DFT results

formula	system	theory	remark	per-cell gain in infrared absorption intensity, given as that of one equally tall line [km/mol]
hydroxylated α-cristobalite SiO₂(101) (single silanols, 4.9 OH/nm²)	gain peak (mostly the O-H stretch of hydrogen-bonded OH bonded to Si) in the infrared difference spectrum (after less before, reacting groups only, field normal to the surface, 20 cm-1 line width) of the step O-H* + Ru(EtCp)(dmpd) → O-Ru(EtCp)* + Hdmpd (dmpd = 2,4-dimethylpentadienyl), 1.6 nm² cell	r²SCAN+rVV10	not checked against measurements; the product may have lower forms	20